Relaxed structures from a DFT study of interstitial H near the interface of HfO2/SiO2 on Si0.75Ge0.25(001) strained to Si

They can include metastable forms and reference structures, such as a clean host or a free molecule. Learned potentials proposed many of the starting structures, and made any amorphous part.

A periodic cell (Ge22H5Hf33O130Si100, charge +1), relaxed in HSE06:
290
Lattice="10.8885 0 0 0 10.8885 0 1.0626 -0.3853 38.1647" pbc="T T T"
O 2.847 2.766 0.118
Si 4.052 3.86 0.228
O 8.317 8.144 0.166
Si 9.484 9.272 0.205
Si 1.601 1.747 0.333
Si 2.005 7.066 0.289
Si 4.074 9.396 0.277
Si 7.211 6.987 0.405
Si 7.504 1.804 0.494
Si 9.14 3.568 0.495
Ge 2.834 0.059 1.545
Si 0.252 8.141 1.499
Si 8.522 0.055 1.634
Si 5.681 2.777 1.614
Si 3.076 5.512 1.633
Ge 5.589 8.184 1.628
Ge 8.309 5.392 1.735
Ge 0.067 2.753 1.765
Si 4.3 1.376 2.936
Ge 1.56 4.218 2.984
Si 9.818 6.792 2.955
Si 1.524 9.524 2.966
Ge 7.022 9.619 2.961
Si 6.919 4.096 3.13
Si 4.339 6.807 3.106
Si 9.769 1.293 3.174
Ge 2.932 2.74 4.343
Ge 8.407 8.162 4.332
Si 5.616 0.043 4.365
Si 8.35 2.72 4.414
Si 0.206 5.51 4.425
Si 2.917 8.204 4.358
Si 0.265 -0.044 4.461
Si 5.656 5.476 4.506
Si 6.977 1.376 5.732
Si 1.573 6.858 5.738
Si 1.591 1.371 5.792
Si 4.263 4.106 5.765
Si 9.739 4.099 5.764
Si 7.047 6.835 5.809
Si 9.745 9.522 5.756
Si 4.288 9.551 5.757
Ge 8.363 0.017 7.105
Si 0.211 2.736 7.142
Ge 5.607 2.714 7.126
Ge 2.918 5.488 7.136
Si 5.662 8.197 7.147
Ge 11.075 8.152 7.149
Si 2.969 0.046 7.151
Si 8.414 5.475 7.151
Si 9.739 1.373 8.507
Si 1.558 4.106 8.515
Ge 6.998 4.121 8.512
Si 4.324 6.821 8.527
Ge 1.571 9.571 8.525
Si 7.008 9.559 8.523
Si 4.292 1.371 8.576
Si 9.728 6.803 8.573
Si 5.689 0.024 9.916
Si 11.037 0.008 9.89
Ge 8.335 2.687 9.925
Si 2.945 2.796 9.883
Si 5.631 5.455 9.923
Si 11.123 5.459 9.906
Ge 2.969 8.177 9.932
Si 8.376 8.222 9.887
Si 1.552 1.395 11.113
Si 9.757 4.066 11.211
Si 6.958 6.894 11.207
Si 4.295 4.118 11.345
Si 1.573 6.808 11.306
Si 4.377 9.554 11.273
Si 9.697 9.553 11.332
Si 6.998 1.322 11.392
Ge 8.597 5.726 12.443
Ge 2.953 0.096 12.482
Ge 11.063 2.64 12.549
Si 11.129 8.21 12.647
Si 5.595 2.672 12.731
Si 2.967 5.532 12.695
Si 8.326 -0.048 12.794
Ge 5.677 8.184 12.75
H 7.446 4.935 13.416
Ge 1.562 4.065 13.878
Si 1.654 9.607 13.87
Si 9.757 1.295 14.049
Si 4.248 1.295 14.084
Si 9.815 6.914 14.107
Si 4.219 6.907 14.179
Si 6.755 3.883 14.367
Ge 7.019 9.503 14.354
Si 2.623 2.497 15.243
Si 10.899 5.186 15.217
Si 0.535 0.17 15.295
Si 8.694 2.898 15.346
Si 3.243 8.762 15.357
Si 5.043 10.397 15.405
Si 5.763 5.746 15.502
Si 8.229 7.803 15.622
O 1.533 1.385 15.727
O 9.731 4.115 15.706
O 7.102 6.635 15.764
H 0.745 5.765 16.356
O 3.052 3.296 16.581
O 8.205 2.134 16.693
O 11.176 10.234 16.686
H 5.29 -0.052 16.806
O 2.452 8.644 16.812
O 5.078 5.502 16.946
O 8.852 8.015 17.118
Si 1.255 9.358 17.678
O 6.48 3.575 17.933
Si 2.583 3.36 18.135
Si 7.847 2.721 18.169
O 1.065 3.971 18.237
O 10.041 5.897 18.163
Si 5.314 4.643 18.298
O 11.187 8.244 18.343
Si 9.766 7.477 18.369
O 9.216 3.477 18.628
O 2.655 1.876 18.73
O 3.836 4.175 18.793
Si 10.501 4.482 18.83
O 1.938 10.256 18.828
O 7.386 1.556 19.157
O 5.97 5.52 19.473
Si 2.047 0.741 19.694
O 8.995 7.732 19.788
O 11.437 1.256 20.057
O 6.643 10.087 20.136
Si 7.502 0.56 20.422
O 10.712 4.713 20.392
O 9.102 0.284 20.565
O 2.916 0.565 21.03
Si 6.384 5.173 21.004
Si 10.364 1.028 21.22
O 7.82 4.511 21.266
Si 9.187 7.982 21.388
Hf 5.986 8.804 21.475
O 5.269 4.153 21.617
O 6.378 6.657 21.669
O 10.362 8.934 21.741
O 7.063 1.203 21.82
O 3.241 5.755 21.833
Hf 9.706 4.457 22.018
O 4.143 8.222 22.017
O 10.02 2.411 22.061
O 9.303 6.571 22.23
O 7.849 8.565 22.202
O 2.847 3.14 22.339
O 1.551 7.7 22.308
Si 3.875 4.367 22.371
O 10.994 0.263 22.5
Si 3.011 7.188 22.53
O 5.392 10.263 22.749
Hf 3.134 1.03 22.951
O 11.274 4.806 23.319
Hf 0.686 9.226 23.286
O 2.578 9.953 23.442
Hf 7.572 6.644 23.503
Hf 6.569 0.843 23.711
O 4.884 1.938 23.749
O 1.569 1.808 23.875
O 3.826 4.603 24.02
O 6.465 5.015 23.987
Hf 10.423 1.531 24.125
O 8.849 4.865 24.111
O 8.396 1.982 24.172
O 3.345 7.216 24.201
O 5.871 7.615 24.205
Hf 1.832 3.821 24.347
Hf 4.428 9.196 24.302
O 11.457 7.821 24.818
Hf 10.419 6.029 24.905
O 10.633 10.6 24.9
O 8.726 7.441 24.953
O 6.208 10.15 25.066
O 3.7 0.325 25.224
Hf 7.488 3.607 25.182
Hf 5.034 5.918 25.154
O 10.997 3.058 25.423
O 1.37 5.478 25.625
O 6.567 1.673 25.701
Hf 4.53 2.186 25.881
O 2.704 2.996 26.056
O 5.574 4.005 26.088
Hf 2.148 7.311 26.176
O 3.7 8.769 26.194
O 6.693 6.261 26.488
O 3.748 6.025 26.671
O 8.598 9.762 26.69
O 9.78 5.989 26.776
Hf 6.813 -0.257 26.931
O 1.447 0.765 27.02
Hf 8.293 7.576 26.955
O 1.271 9.111 27.036
Hf 10.517 10.419 26.956
O 7.978 3.748 27.074
Hf 3.007 10.464 27.078
O 9.921 1.449 27.204
Hf 0.928 2.702 27.329
O 4.684 0.883 27.51
O 6.501 8.805 27.727
Hf 6.504 4.912 28.062
O 1.934 6.892 28.23
O 9.966 7.926 28.189
O 7.254 1.129 28.351
O 10.378 3.904 28.366
Hf 8.865 2.489 28.543
O 2.237 3.774 28.483
O 4.903 3.664 28.622
Hf 3.369 5.46 28.654
O 8.016 6.167 28.71
Hf 9.948 5.848 28.915
O 5.21 6.383 29.009
O 2.761 9.709 29.035
O 10.615 10.32 29.033
Hf 0.825 8.501 29.14
Hf 5.59 1.874 29.366
O 0.916 1.858 29.52
O 7.291 3.458 29.572
Hf 5.766 8.319 29.558
O 5.398 10.467 29.805
O 3.728 1.496 30.063
O 11.06 6.927 30.277
O 9.261 1.862 30.432
Hf 2.352 2.958 30.365
O 2.891 5.093 30.538
O 7.378 8.205 30.541
Hf 10.888 0.475 30.745
Hf 3.605 10.353 30.682
O 9.538 4.638 30.918
O 0.898 9.348 31.046
O 4.407 8.469 31.059
O 5.852 2.482 31.406
Hf 7.925 3.228 31.561
O 1.943 0.836 31.763
O 1.061 3.675 31.824
Si 10.581 4.483 32.129
Si 7.712 8.399 32.105
O 3.507 3.376 32.224
O 7.072 4.911 32.248
Hf 11.159 7.852 32.3
O 9.877 0.086 32.44
O 2.397 7.202 32.423
O 9.17 7.838 32.368
O 7.463 9.943 32.486
Hf 2.515 5.176 32.616
Si 4.827 2.587 32.673
O 7.813 1.698 32.802
O 11.239 5.799 32.778
O 6.505 7.58 32.919
O 3.214 9.829 32.861
O 4.249 1.11 33.047
Si 8.41 0.237 33.087
Si 2.743 0.462 33.15
O 4.732 5.941 33.107
Hf 4.057 7.942 33.121
O 9.774 3.572 33.238
Si 6.379 5.931 33.252
O 5.428 3.299 34.011
O 11.195 8.699 34.098
O 1.921 0.772 34.468
O 2.438 5.188 34.58
O 8.266 0.052 34.712
O 7.19 5.834 34.666
Si 9.985 3.417 34.893
O 3.422 7.598 34.982
O 11.51 2.871 35.244
O 8.801 2.484 35.436
O 9.631 4.89 35.441
O 9.27 7.447 35.417
O 3.488 2.517 35.505
Si 5.112 2.774 35.533
Si 10.764 8.12 35.526
Si 1.956 1.943 35.593
Si 8.491 6.045 35.62
Si 2.446 6.437 35.596
Si 7.808 1.225 35.715
O 6.198 1.553 35.671
O 11.833 6.97 35.9
O 5.443 3.763 36.793
O 10.815 9.194 36.781
O 1.867 1.247 37.056
O 2.855 5.862 37.069
O 7.873 5.98 37.123
O 8.114 0.765 37.227
H 5.792 9.585 37.24
H 10.704 3.622 37.347
O 4.015 7.922 37.984

A periodic cell (Ge22H5Hf33O130Si100, net moment 1 μB), relaxed in HSE06:
290
Lattice="10.8885 0 0 0 10.8885 0 1.0626 -0.3853 38.1647" pbc="T T T"
O 2.831 2.776 0.101
Si 4.035 3.871 0.232
O 8.303 8.149 0.151
Si 9.469 9.279 0.211
Si 1.589 1.754 0.341
Si 1.991 7.077 0.3
Si 4.059 9.404 0.29
Si 7.197 6.995 0.413
Si 7.488 1.812 0.505
Si 9.124 3.575 0.506
Si 0.236 8.15 1.506
Ge 2.82 0.069 1.557
Si 8.506 0.059 1.641
Si 5.662 2.791 1.613
Si 3.06 5.52 1.64
Ge 5.576 8.192 1.638
Ge 8.292 5.401 1.745
Ge 0.055 2.761 1.773
Si 4.286 1.396 2.941
Ge 1.545 4.227 2.996
Si 9.802 6.804 2.964
Si 1.505 9.533 2.976
Ge 7.009 9.627 2.973
Si 6.894 4.105 3.136
Si 4.322 6.816 3.115
Si 9.753 1.3 3.181
Ge 8.394 8.172 4.348
Si 5.606 0.066 4.366
Si 8.323 2.723 4.415
Ge 2.918 2.751 4.357
Si 0.188 5.52 4.434
Si 2.899 8.214 4.367
Si 0.246 -0.037 4.475
Si 5.636 5.486 4.518
Si 4.271 9.582 5.746
Si 1.572 1.383 5.801
Si 6.971 1.377 5.756
Si 4.246 4.117 5.784
Si 9.703 4.109 5.757
Si 7.028 6.847 5.821
Si 1.554 6.867 5.75
Si 9.732 9.528 5.779
Ge 8.352 0.013 7.146
Ge 5.601 2.726 7.139
Si 11.053 2.743 7.127
Si 5.647 8.242 7.131
Si 2.955 0.059 7.159
Ge 2.893 5.496 7.154
Si 8.396 5.484 7.162
Ge 11.06 8.156 7.173
Si 9.733 1.38 8.536
Si 1.489 4.114 8.499
Ge 6.994 4.122 8.533
Si 4.309 6.877 8.494
Ge 1.562 9.584 8.54
Si 4.287 1.378 8.583
Si 9.707 6.805 8.597
Si 6.998 9.546 8.566
Si 2.873 2.792 9.824
Si 5.68 0.033 9.943
Si 11.04 0.01 9.924
Si 5.64 5.549 9.86
Si 11.081 5.451 9.938
Ge 2.955 8.188 9.949
Si 8.353 8.188 9.946
Ge 8.348 2.706 9.96
Si 4.089 4.347 11.087
Si 1.569 1.393 11.15
Si 9.71 4.108 11.285
Si 1.529 6.83 11.31
Si 6.983 6.824 11.289
Si 4.376 9.555 11.293
Si 7.056 1.28 11.41
Si 9.707 9.529 11.359
H 4.953 3.384 12.107
Ge 2.993 0.107 12.534
Ge 11.06 2.649 12.55
Ge 8.335 5.454 12.691
Si 2.933 5.577 12.671
Si 11.087 8.176 12.683
Si 8.366 -0.062 12.815
Ge 5.683 8.177 12.752
Si 5.932 2.442 13.07
Ge 1.612 4.044 13.861
Si 1.67 9.567 13.876
Si 9.787 1.296 14.073
Si 9.762 6.807 14.085
Si 4.33 1.217 14.197
Si 7.082 4.081 14.244
Si 4.247 6.865 14.172
Ge 7.048 9.483 14.358
Si 2.674 2.478 15.24
Si 10.987 5.189 15.235
Si 0.573 0.154 15.291
Si 8.802 2.958 15.372
Si 3.252 8.69 15.363
Si 5.854 5.724 15.457
Si 5.06 10.286 15.476
Si 8.268 7.796 15.628
O 1.578 1.368 15.721
O 9.939 4.054 15.845
O 7.061 6.735 15.887
H 0.861 5.834 16.325
O 3.05 3.302 16.584
O 8.245 2.175 16.695
O 11.215 10.233 16.701
O 2.455 8.585 16.826
O 5.124 5.387 16.874
H 5.309 10.681 16.892
O 8.905 8.047 17.126
Si 1.284 9.342 17.678
O 6.503 3.538 18.029
Si 2.601 3.367 18.132
Si 7.887 2.71 18.176
O 10.064 5.907 18.167
O 1.09 3.978 18.268
Si 5.334 4.626 18.274
Si 9.794 7.489 18.37
O 11.212 8.259 18.396
O 2.677 1.885 18.742
O 9.238 3.477 18.679
O 3.853 4.183 18.793
Si 10.521 4.491 18.826
O 1.989 10.245 18.822
O 7.462 1.505 19.139
O 5.961 5.545 19.45
Si 2.069 0.733 19.676
O 9.013 7.726 19.799
O 0.562 1.23 20.043
O 6.662 10.069 20.137
Si 7.53 0.538 20.416
O 10.726 4.737 20.397
O 9.122 0.243 20.608
O 2.927 0.563 21.027
Si 6.379 5.176 20.972
Si 10.39 1.012 21.214
O 7.817 4.522 21.262
Si 9.192 7.972 21.393
Hf 5.992 8.789 21.46
O 5.269 4.155 21.601
O 6.368 6.65 21.666
O 7.07 1.196 21.807
O 3.24 5.754 21.835
O 10.351 8.934 21.78
Hf 9.708 4.45 21.995
O 4.149 8.221 22.045
O 10.035 2.4 22.052
O 9.311 6.563 22.243
O 7.845 8.546 22.205
O 2.846 3.14 22.333
O 1.553 7.701 22.314
Si 3.878 4.363 22.359
O 11.041 0.267 22.497
Si 3.012 7.184 22.536
O 5.409 10.249 22.742
Hf 3.131 1.028 22.937
O 11.27 4.795 23.319
Hf 0.694 9.227 23.294
O 2.59 9.952 23.448
Hf 7.569 6.625 23.492
Hf 6.574 0.838 23.693
O 4.886 1.927 23.738
O 1.58 1.813 23.884
O 3.832 4.594 24.014
O 6.462 5 23.992
Hf 10.432 1.535 24.111
O 8.847 4.856 24.114
O 8.402 1.978 24.166
O 3.342 7.205 24.209
O 5.872 7.599 24.212
Hf 1.837 3.822 24.343
Hf 4.438 9.186 24.292
O 11.455 7.821 24.825
Hf 10.416 6.026 24.894
O 8.718 7.431 24.948
O 10.633 10.606 24.898
O 6.213 10.145 25.06
O 3.706 0.323 25.232
Hf 7.492 3.6 25.18
Hf 5.033 5.909 25.156
O 10.999 3.053 25.423
O 1.367 5.476 25.621
O 6.569 1.668 25.692
Hf 4.53 2.18 25.87
O 2.707 2.998 26.057
O 5.577 3.999 26.097
Hf 2.148 7.308 26.175
O 3.7 8.766 26.19
O 6.689 6.26 26.494
O 3.746 6.018 26.673
O 8.602 9.759 26.685
O 9.78 5.989 26.77
Hf 6.819 -0.253 26.921
Hf 8.293 7.572 26.947
O 1.451 0.764 27.022
O 1.273 9.112 27.036
Hf 10.52 10.42 26.953
O 7.978 3.746 27.075
Hf 3.013 10.462 27.075
O 9.923 1.447 27.21
Hf 0.929 2.701 27.325
O 4.685 0.891 27.511
O 6.498 8.814 27.727
Hf 6.503 4.91 28.062
O 1.934 6.892 28.231
O 9.967 7.925 28.184
O 7.253 1.131 28.347
O 10.379 3.905 28.364
Hf 8.865 2.49 28.544
O 2.234 3.775 28.484
O 4.9 3.674 28.634
Hf 3.371 5.459 28.657
O 8.018 6.165 28.709
Hf 9.95 5.849 28.91
O 5.209 6.389 29.011
O 2.764 9.708 29.037
O 10.614 10.319 29.032
Hf 0.824 8.501 29.139
Hf 5.587 1.874 29.365
O 0.913 1.858 29.522
O 7.29 3.456 29.573
Hf 5.76 8.326 29.555
O 5.396 10.476 29.812
O 3.723 1.5 30.061
O 11.058 6.927 30.275
O 9.26 1.862 30.432
Hf 2.347 2.961 30.366
O 2.885 5.096 30.54
O 7.372 8.21 30.538
Hf 10.884 0.475 30.745
Hf 3.602 10.359 30.686
O 9.535 4.639 30.916
O 0.895 9.348 31.047
O 4.405 8.475 31.06
O 5.847 2.486 31.407
Hf 7.921 3.231 31.562
O 1.939 0.836 31.763
O 1.056 3.676 31.827
Si 10.576 4.485 32.13
Si 7.708 8.399 32.103
O 3.502 3.377 32.224
O 7.066 4.914 32.246
Hf 11.155 7.854 32.304
O 9.873 0.088 32.44
O 2.392 7.204 32.422
O 9.166 7.836 32.36
O 7.461 9.942 32.488
Hf 2.51 5.178 32.621
Si 4.822 2.589 32.674
O 7.808 1.697 32.796
O 11.235 5.801 32.777
O 6.501 7.581 32.917
O 3.207 9.831 32.862
O 4.244 1.11 33.041
Si 8.406 0.239 33.09
O 4.727 5.944 33.106
Hf 4.051 7.944 33.125
Si 2.736 0.465 33.152
O 9.765 3.576 33.238
Si 6.374 5.932 33.253
O 5.421 3.302 34.011
O 11.181 8.705 34.096
O 1.912 0.776 34.467
O 2.435 5.195 34.581
O 8.257 0.058 34.713
O 7.183 5.836 34.666
Si 9.976 3.422 34.897
O 3.414 7.603 34.979
O 11.502 2.874 35.238
O 8.788 2.489 35.428
O 9.622 4.897 35.438
O 9.258 7.451 35.409
O 3.478 2.52 35.493
Si 5.102 2.78 35.538
Si 10.752 8.127 35.529
Si 1.947 1.945 35.598
Si 8.481 6.05 35.627
Si 2.438 6.443 35.602
Si 7.798 1.231 35.722
O 6.188 1.558 35.668
O 11.822 6.973 35.886
O 5.43 3.773 36.79
O 10.805 9.198 36.779
O 1.858 1.25 37.056
O 2.841 5.874 37.073
O 7.862 5.986 37.124
O 8.107 0.774 37.229
H 5.774 9.593 37.249
H 10.678 3.622 37.35
O 4.002 7.93 37.983

A periodic cell (Ge22H5Hf33O130Si100, charge -1), relaxed in HSE06:
290
Lattice="10.8885 0 0 0 10.8885 0 1.0626 -0.3853 38.1647" pbc="T T T"
O 2.845 2.757 0.08
O 8.316 8.13 0.132
Si 4.045 3.855 0.239
Si 9.477 9.266 0.218
Si 1.6 1.741 0.345
Si 1.999 7.065 0.308
Si 4.066 9.389 0.295
Si 7.205 6.984 0.417
Si 7.495 1.798 0.514
Si 9.131 3.561 0.51
Si 0.245 8.139 1.515
Si 8.513 0.045 1.648
Ge 2.828 0.054 1.562
Si 5.671 2.773 1.626
Si 3.067 5.505 1.644
Ge 5.585 8.18 1.643
Ge 8.3 5.389 1.748
Ge 0.066 2.751 1.775
Si 4.293 1.377 2.954
Ge 1.557 4.212 3.006
Si 9.809 6.789 2.971
Si 1.517 9.521 2.987
Ge 7.018 9.612 2.983
Si 6.911 4.089 3.148
Si 4.332 6.8 3.119
Si 9.765 1.288 3.185
Si 5.614 0.044 4.38
Ge 2.929 2.736 4.37
Si 8.346 2.713 4.433
Si 0.199 5.508 4.44
Si 2.912 8.198 4.377
Ge 8.402 8.156 4.358
Si 0.258 -0.045 4.484
Si 5.644 5.468 4.523
Si 1.585 1.367 5.819
Si 6.974 1.37 5.759
Si 4.255 4.105 5.797
Si 9.738 4.094 5.783
Si 7.035 6.826 5.828
Si 1.564 6.852 5.758
Si 9.739 9.519 5.782
Si 4.283 9.557 5.77
Ge 8.356 0.007 7.142
Si 2.976 0.053 7.177
Si 0.216 2.743 7.171
Ge 5.599 2.703 7.154
Ge 2.888 5.472 7.167
Si 8.408 5.469 7.167
Ge 11.071 8.149 7.175
Si 5.654 8.202 7.157
Si 9.742 1.375 8.53
Ge 6.995 4.115 8.531
Si 4.308 6.828 8.522
Ge 1.571 9.575 8.545
Si 4.261 1.397 8.619
Si 1.573 4.071 8.579
Si 9.719 6.797 8.595
Si 7.008 9.532 8.559
Si 5.678 0.024 9.913
Si 11.059 0.027 9.918
Si 11.092 5.434 9.923
Si 5.654 5.512 9.897
Si 8.374 8.197 9.943
Ge 8.349 2.693 9.953
Si 3.058 2.903 9.989
Ge 2.957 8.17 9.955
Si 1.6 1.443 11.084
Si 9.709 4.11 11.274
Si 1.52 6.811 11.31
Si 6.993 6.84 11.268
Si 4.37 9.565 11.282
Si 9.709 9.562 11.344
Si 7 1.304 11.389
Si 4.553 4.359 11.613
Ge 2.947 0.114 12.487
Ge 11.063 2.64 12.517
H 5.479 5.258 12.598
Ge 8.332 5.463 12.671
Si 2.906 5.581 12.718
Ge 5.669 8.18 12.733
Si 11.082 8.186 12.672
Si 8.342 -0.037 12.79
Si 5.698 2.659 12.79
Ge 1.546 4.061 13.872
Si 1.652 9.588 13.862
Si 4.292 1.297 14.075
Si 9.771 1.317 14.052
Si 6.999 4.082 14.139
Si 9.739 6.833 14.061
Si 4.218 6.906 14.179
Ge 7.024 9.51 14.332
Si 2.643 2.489 15.205
Si 10.91 5.195 15.224
Si 0.55 0.172 15.271
Si 8.716 2.973 15.313
Si 3.261 8.757 15.346
Si 5.841 5.737 15.411
Si 5.048 10.396 15.402
Si 8.24 7.815 15.602
O 1.568 1.369 15.725
O 9.821 4.093 15.827
O 7.052 6.737 15.872
H 0.784 5.82 16.328
O 3.058 3.285 16.566
O 8.182 2.19 16.659
O 11.188 10.252 16.69
H 5.296 -0.058 16.809
O 2.469 8.648 16.824
O 5.139 5.375 16.851
O 8.883 8.053 17.114
Si 1.268 9.365 17.654
Si 7.87 2.706 18.147
Si 2.593 3.375 18.1
O 6.477 3.525 18.085
O 1.074 3.977 18.24
O 10.042 5.912 18.181
Si 5.317 4.634 18.254
Si 9.783 7.501 18.343
O 11.206 8.264 18.369
O 2.668 1.906 18.748
O 9.225 3.468 18.658
O 3.829 4.207 18.775
Si 10.505 4.483 18.796
O 1.946 10.261 18.829
O 7.485 1.484 19.116
O 5.935 5.562 19.442
Si 2.049 0.751 19.662
O 9.015 7.745 19.79
O 11.436 1.261 20.047
O 6.66 10.069 20.135
Si 7.528 0.54 20.403
O 10.717 4.708 20.378
O 9.115 0.237 20.632
O 2.907 0.573 21.02
Si 6.364 5.177 20.951
Si 10.383 1.02 21.215
O 7.805 4.532 21.258
Si 9.187 7.975 21.382
Hf 5.988 8.782 21.441
O 5.261 4.156 21.594
O 6.352 6.646 21.663
O 7.054 1.206 21.79
O 3.232 5.758 21.833
O 10.335 8.938 21.799
Hf 9.702 4.453 21.971
O 10.022 2.4 22.065
O 4.144 8.226 22.057
O 9.308 6.562 22.232
O 7.833 8.537 22.196
O 2.833 3.147 22.331
O 1.547 7.706 22.315
Si 3.871 4.367 22.351
O 11.048 0.274 22.495
Si 3.004 7.186 22.536
O 5.414 10.242 22.732
Hf 3.115 1.032 22.92
O 11.261 4.797 23.311
Hf 0.69 9.234 23.295
O 2.589 9.957 23.446
Hf 7.561 6.616 23.476
Hf 6.566 0.839 23.674
O 4.873 1.922 23.727
O 1.575 1.817 23.885
O 3.827 4.594 24.007
O 6.454 4.995 23.989
Hf 10.426 1.54 24.106
O 8.839 4.856 24.111
O 8.394 1.973 24.165
O 3.334 7.203 24.209
O 5.867 7.592 24.212
Hf 1.83 3.826 24.334
Hf 4.437 9.183 24.28
O 11.448 7.825 24.824
Hf 10.409 6.028 24.883
O 8.709 7.429 24.939
O 10.629 10.608 24.895
O 6.21 10.145 25.05
O 3.703 0.322 25.236
Hf 7.487 3.598 25.174
Hf 5.029 5.907 25.152
O 10.992 3.056 25.42
O 1.36 5.479 25.614
O 6.558 1.668 25.682
Hf 4.522 2.176 25.86
O 2.702 3.001 26.052
O 5.572 3.997 26.097
Hf 2.144 7.309 26.169
O 3.697 8.765 26.184
O 6.684 6.26 26.493
O 3.74 6.016 26.669
O 8.599 9.758 26.678
O 9.774 5.991 26.762
Hf 6.817 -0.251 26.908
Hf 8.29 7.569 26.937
Hf 10.519 10.419 26.948
O 1.449 0.763 27.019
O 1.272 9.113 27.034
O 7.974 3.744 27.07
Hf 3.012 10.46 27.071
O 9.921 1.446 27.205
Hf 0.929 2.701 27.318
O 4.683 0.893 27.509
O 6.492 8.82 27.72
Hf 6.501 4.908 28.058
O 1.932 6.893 28.227
O 9.965 7.925 28.178
O 7.252 1.132 28.338
O 10.377 3.905 28.357
Hf 8.864 2.49 28.54
O 2.231 3.777 28.479
O 4.898 3.677 28.636
Hf 3.369 5.46 28.654
O 8.016 6.164 28.704
Hf 9.948 5.849 28.904
O 5.208 6.392 29.006
O 2.764 9.707 29.036
O 10.613 10.318 29.028
Hf 0.822 8.5 29.137
Hf 5.587 1.873 29.361
O 0.913 1.859 29.518
O 7.29 3.456 29.568
Hf 5.759 8.328 29.55
O 5.398 10.48 29.811
O 3.721 1.5 30.054
O 11.056 6.925 30.267
O 9.26 1.86 30.425
Hf 2.348 2.962 30.362
O 2.884 5.095 30.535
O 7.371 8.209 30.532
Hf 10.885 0.474 30.742
Hf 3.603 10.359 30.685
O 9.537 4.636 30.91
O 0.891 9.346 31.043
O 4.407 8.476 31.055
O 5.846 2.485 31.401
Hf 7.922 3.229 31.56
O 1.938 0.832 31.758
O 1.056 3.672 31.822
Si 10.576 4.481 32.127
Si 7.709 8.396 32.098
O 3.504 3.375 32.219
O 7.067 4.912 32.24
O 9.167 7.832 32.349
Hf 11.157 7.853 32.307
O 9.873 0.088 32.435
O 2.393 7.201 32.417
O 7.464 9.939 32.481
Hf 2.511 5.174 32.621
Si 4.823 2.586 32.672
O 7.807 1.691 32.785
O 11.237 5.797 32.77
O 6.503 7.578 32.911
O 3.205 9.828 32.857
O 4.244 1.104 33.025
Si 8.406 0.236 33.089
Si 2.735 0.461 33.149
O 4.729 5.942 33.1
Hf 4.05 7.94 33.125
O 9.765 3.572 33.231
Si 6.377 5.929 33.252
O 5.424 3.295 34.008
O 11.176 8.705 34.093
O 1.913 0.772 34.462
O 2.442 5.193 34.576
O 8.259 0.054 34.708
O 7.185 5.833 34.66
Si 9.979 3.417 34.896
O 3.415 7.598 34.973
O 11.506 2.868 35.226
O 8.788 2.482 35.414
O 9.624 4.893 35.427
O 9.259 7.447 35.397
O 3.481 2.515 35.478
Si 5.106 2.773 35.541
Si 10.751 8.124 35.531
Si 1.951 1.939 35.6
Si 8.483 6.046 35.629
Si 2.44 6.438 35.606
Si 7.801 1.224 35.725
O 6.191 1.547 35.656
O 11.82 6.964 35.866
O 5.439 3.762 36.788
O 10.812 9.189 36.779
O 1.866 1.243 37.051
O 2.84 5.87 37.071
O 7.865 5.979 37.121
O 8.114 0.769 37.226
H 5.778 9.576 37.25
H 10.671 3.597 37.344
O 4.013 7.912 37.977
